gaseous SbMe2(NHMe) (name: dimethyl(methylamido)antimony) was studied in ωB97M-V//ωB97X-D3(BJ), where its N 2p share of the orbital emptied by vertical ionization equals 62 %, its Sb 5p share of the orbital emptied by vertical ionization equals 13 %, its C 2p share of the orbital emptied by vertical ionization equals 10 %, its H 1s share of the orbital emptied by vertical ionization equals 9 % and its root-mean-square radius of the orbital emptied by vertical ionization equals 1.8 Å.

an isolated Cu adatom on free-standing 1H-phase monolayer MoS2 with one S vacancy in the top surface, strained biaxially by +4% (tensile) was studied in HSE06+rVV10 on r²SCAN+rVV10 geometries (remark: the same calculation in r2SCAN+rVV10 missed its lab check), where its binding energy (at its deepest site, against the free atom, positive if bound) equals 3.46 eV and its energy relative to an adatom on the pristine sheet (at its deepest site) equals -1.47 eV.

tmm adsorbed on N-terminated ε-TaN(10-11) (tmm: trimethylenemethane) was studied in rev-vdW-DF2, where its net Bader charge on the adsorbate equals -0.90 e, its work function change on adsorption (one adsorbate per 1.12 nm²) equals -0.18 eV and its highest harmonic wavenumber of the adsorbate equals 3120 cm-1.

Within r²SCAN ΔSCF on HSE06 geometries, a Zr atom (bonded to 7 O at 2.00 to 2.33 Å; 3.0 Å from the defect's centre; 1.1 Å into the orthorhombic Hf0.5Zr0.5O2 from the interface) at interstitial H (charge +1; 1.4 Å into the amorphous SiO2 from the interface) in a stack of amorphous SiO2 with an orthorhombic Hf0.5Zr0.5O2(100) overlayer (remark: atoms' shifts narrowly missed their lab check; one small model of the interface; the alloy is an ordered stand-in) is found to have a core-level Zr 3d binding-energy shift (relative to the same atom without the defect) of 0.57 eV.

gaseous Al(nBu)Cl2 (name: butyldichloroaluminium) was studied in ωB97X-D3(BJ), where its Al-C distance (center to ligand) equals 1.934 Å, its Al-Cl distance (center to ligand) equals 2.098 Å, its smallest C-Al-Cl angle equals 120 degrees, its largest C-Al-Cl angle equals 123 degrees and its Cl-Al-Cl angle equals 116 degrees.

SiMe3(NMe2) adsorbed on Ir(111), with a quarter layer of O in fcc hollows (2×2) (intact molecule, surface coverage 0.98 nm^-2) was studied in r²SCAN+rVV10 (remark: at best metastable, as a reacted form is lower in r2SCAN+rVV10), where its shortest bond from adsorbate H to surface Ir equals 1.79 Å, its largest change in C-H bond length on adsorption equals 0.140 Å, its largest change in C-N bond length on adsorption equals -0.074 Å and its largest change in Si-N bond length on adsorption equals 0.043 Å.

BCl3 adsorbed on methylated amorphous SiO2 (a model of SiOCH), with 2.8 Si-CH3 and 1.4 OH per nm² (1.45 nm² cell) was studied in r²SCAN+rVV10 (remark: not checked against measurements; one patch of a glass that a learned potential made; the slab may have a lower form), where its molecular adsorption energy (negative if bound) equals -0.46 eV.

the surface reaction Nb(N(CH3)2)5(ads) → Nb(N(CH3)2)4(ads) + N(CH3)2(ads) on NbSi2(10-12) with Si termination was studied in optB88-vdW//rev-vdW-DF2 (remark: this method puts whole depositions too far uphill), where its reaction energy (each species adsorbed separately) equals -2.23 eV.